DFT results

Q: What does LAK give for hexagonal SnSeTe (P6$_3$mc) (remark: doubtful: it includes the strain energy of another functional's geometry)?
A: The formation energy is 0.15 eV/atom.

Task: estimate the rVV10 result for Hg8WSSe6 (P3m1).
Answer: formation energy 0.24 eV/atom

Task: estimate the PBE result for tetragonal ordered BaTi$_{0.5}$Zr$_{0.5}$O$_3$ (P4/mmm).
Answer: formation energy -3.18 eV/atom

Q: What does SevenNet-l3i5 (machine-learned potential) give for cubic NaO$_3$Cl (P2$_1$3)?
A: The formation energy is -0.68 eV/atom.
As measured, NaO3Cl (P213) has a formation enthalpy of -0.759 eV/atom (298 K).